Calculated properties

[DD-PBE0 on HSE06 geometries] monoclinic hafnium oxide, Ta interstitial (Ta_{i}), charge 0, spin 1/2, about C1 symmetry, nucleus: Hf with 7 O at 2.04 to 2.26 Å, 3.78 Å from the atom with the most spin (remark: hardly checked against measurements for such a metal; the orbital term is left out, and may be large; the isotropic part lacks core polarization): isotropic ¹⁷⁷Hf hyperfine coupling a = 9.61 MHz, axial ¹⁷⁷Hf hyperfine coupling b (A∥ = a + 2b) = 0.34 MHz